Calculated properties

Calculations on copper chromium disulfide [R-3m] with r2SCAN+rVV10 yield a magnetic moment of 0.00 μB per atom.
With r2SCAN, we obtain for B6 Mo1 Sc1 W1 [Pbam] a magnetic moment of 0.00 μB per atom.
With r2SCAN, we obtain for Al1 B1 Ca1 O4 [C2/c] a magnetic moment of 0.00 μB per atom.
Calculations on Mo2 N4 Zr1 [Cc] with r2SCAN yield a magnetic moment of 0.00 μB per atom.
Calculations on Na1 Pd3 Se4 [Pm-3n] with r2SCAN yield a magnetic moment of 0.00 μB per atom.
With r2SCAN, we obtain for Be1 Cu1 Si3 [P3m1] a magnetic moment of 0.00 μB per atom.
Calculations on MgCoIn [P42/mmc] with r2SCAN yield a magnetic moment of 0.00 μB per atom.
With optB88-vdW, we obtain for Ta2W3Si10 [I4/mmm] a magnetic moment of 0.00 μB per atom.
With r2SCAN+rVV10, we obtain for Cl4 Mg2 S2 Sn1 [P-3m1] a magnetic moment of 0.00 μB per atom.
Calculations on Ni1 Sb2 Ti1 [P-3m1] with PBEsol yield a magnetic moment of 0.00 μB per atom.
Calculations on Hg1 Mg2 [P6_222] with r2SCAN yield a magnetic moment of 0.00 μB per atom.
Calculations on Cl1 Cs1 I2 [P6_3/mmc] with HSE06+D3 yield a magnetic moment of 0.00 μB per atom.